Simulation summary

At the PBE+D3(BJ) level, zinc-blende cadmium(II) telluride shows a bulk modulus of 39 GPa. In the lab, CdTe (F-43m) shows a bulk modulus of 42.4 GPa (cubic, 298 K).
According to PET-OMAD-S (machine-learned potential), Ge3 Si4 Sn1 in P-43m has a bulk modulus of 71 GPa.
According to LDA, ScBi2AlO6 (scandium bismuth aluminum oxide) in R3 has a bulk modulus of 138 GPa.
According to PET-MAD-S 1.6 (machine-learned potential), zinc-blende gallium(III) arsenide in F-43m has a bulk modulus of 63 GPa. In the lab, it shows a bulk modulus of 74.8 GPa (single crystal, 300 K, from single-crystal elastic constants).
According to PET-OMat-S (machine-learned potential), Mn2CdSi (manganese cadmium silicide) in P4/mmm has a bulk modulus of 115 GPa.
At the PET-OMat-S (machine-learned potential) level, As1 Fe4 S4 Sb3 in P1 shows a bulk modulus of 146 GPa.
According to PET-MAD-S 1.6 (machine-learned potential), Al2 As3 Ga2 Sb1 in Fmm2 has a bulk modulus of 63 GPa.
At the GGA-PBE level, intermetallic YScCu2 in P4/mmm shows a bulk modulus of 77 GPa.
At the MACE-MPA-0 (machine-learned potential) level, HfSn3Si2Ge2O16 in Pmm2 shows a bulk modulus of 209 GPa.
According to SevenNet-l3i5 (machine-learned potential), intermetallic Hf2RuNi in Fm-3m has a bulk modulus of 179 GPa.
According to GGA-PBEsol, Ga4AlP4As in Imm2 has a bulk modulus of 82 GPa.
According to PET-OMAD-S (machine-learned potential), B1 C3 Nb6 in Amm2 has a bulk modulus of 253 GPa.
At the PET-OMat-S (machine-learned potential) level, PdNiGe2 (palladium nickel germanide) in Pmm2 shows a bulk modulus of 122 GPa.
According to MACE-MPA-0+D3(BJ) (machine-learned potential), Bi2Sb4Te9 in Cm has a bulk modulus of 38 GPa.
According to GGA-PBEsol, CaAgAs (calcium silver arsenide) in P-62m has a bulk modulus of 70 GPa.
According to PET-OMAD-S (machine-learned potential), Ta2Nb2C3 (tantalum niobium carbide) in R3m has a bulk modulus of 248 GPa.
According to GGA-PBE, Ga1 Na1 S1 Se1 in P3m1 has a bulk modulus of 49 GPa.
At the MACE-MPA-0+D3(BJ) (machine-learned potential) level, In2TeSe in R3m shows a bulk modulus of 22 GPa.
At the AM05 level, As4 Ga1 In4 P1 in I-4m2 shows a bulk modulus of 58 GPa.
According to SevenNet-l3i5 (machine-learned potential), Zr4Ni7Ge6 (zirconium nickel germanide) in Im-3m has a bulk modulus of 155 GPa.
At the GGA-PBEsol level, MgZnO2 (magnesium zinc oxide) in Cmmm shows a bulk modulus of 121 GPa.
According to PET-MAD-S 1.6 (machine-learned potential), NbMoAs2 (niobium molybdenum arsenide) in P21/m has a bulk modulus of 142 GPa.
According to SevenNet-0 (machine-learned potential), intermetallic Au2AlSn in P-6m2 (remark: doubtful: it relaxed to a cell whose proportions differ from the given one's by over 8%) has a bulk modulus of 75 GPa.
At the MACE-MPA-0 (machine-learned potential) level, K4ZnCd3O6 in P1 shows a bulk modulus of 49 GPa.